First-principles data

| formula | symmetry | method | remark | result |
|---|---|---|---|---|
| ReTe2 | P-1 | HSE | - | computed layer band gap 1.49 eV |
| FePS3 | C2/m, #12 | HSE | - | computed layer band gap 2.75 eV |
| C28H16Cu2F8N2O10 | P-1 | r2SCAN+rVV10 | - | computed layer band gap 1.78 eV; computed layer least direct gap within one spin 1.94 eV |
| HgPdBr4 | P21/c | HSE | - | computed layer band gap 2.53 eV |
| GaSe | C2/m | r2SCAN+rVV10 | - | computed layer band gap 2.06 eV; computed layer least direct gap 2.60 eV |
| SnO | Pca2_1, #29 | HSE | - | computed layer band gap 3.53 eV |
| MnPS3 | R-3, #148 | r2SCAN+rVV10 | - | computed layer band gap 2.07 eV |
| Nb2NiSe4S2 | C2/m | r2SCAN+rVV10 | - | computed layer band gap 0.00 eV |
| NiSe | P-3m1, #164 | r2SCAN+rVV10 | - | computed layer band gap 0.00 eV |
| Mg2Ga2Se2S3 | P-3m1 | HSE | - | computed layer band gap 2.73 eV |
| CuRh2F11 | Iba2, #45 | HSE | - | computed layer band gap 0.57 eV |
| SbOF3 | P21/c | HSE | - | computed layer band gap 4.56 eV |
| Ba2PdGe | R3m, #160 | r2SCAN+rVV10 | - | computed layer band gap 0.00 eV |
| DyTmGeI2 | R3m, #160 | HSE | 4f levels left out | computed layer band gap 0.56 eV |
| BaZnAl | Cmcm, #63 | r2SCAN+rVV10 | - | computed layer band gap 0.00 eV |
| PtP2O6F2 | P-3, #147 | HSE | - | computed layer band gap 4.48 eV |
| PdV2Se4S2 | C2/m, #12 | r2SCAN+rVV10 | - | computed layer band gap 0.00 eV |
| Mn2Br3Cl | C2/m | HSE | - | computed layer band gap 4.15 eV |
| ZnTeI | C2/m, #12 | HSE | - | computed layer band gap 2.27 eV |
| PbCd3Cl8 | R-3m, #166 | r2SCAN+rVV10 | - | computed layer band gap 3.80 eV; computed layer least direct gap 4.40 eV; computed layer band gap with spin-orbit coupling 3.77 eV |
| AgP15 | P-1, #2 | HSE | - | computed layer band gap 1.84 eV |
| Cu2SnTe2 | C2/c | HSE | - | computed layer band gap 0.92 eV |
| HfGe2F8 | C2/m | HSE | - | computed layer band gap 6.50 eV |
| Ga2CrS4 | P-1 | HSE | - | computed layer band gap 1.03 eV |
| PS2 | C2, #5 | HSE | - | computed layer band gap 3.24 eV |
| Ge3Sb2O9 | P6_3/m, #176 | HSE | - | computed layer band gap 5.58 eV |
| Mg3MnCl8 | R-3m | HSE | - | computed layer band gap 5.54 eV |
| LiNO2·H2O | P2_1/c, #14 | HSE | - | computed layer band gap 4.79 eV |
| PuS2Br2 | C2/m, #12 | HSE | - | computed layer band gap 1.45 eV |
| Pb5Bi2Se2S6 | P-3m1, #164 | HSE | - | computed layer band gap 0.93 eV |
| CdAlBr4 | P-1, #2 | HSE | - | computed layer band gap 3.71 eV |
| RhIrCl6 | C2, #5 | HSE | - | computed layer band gap 3.05 eV |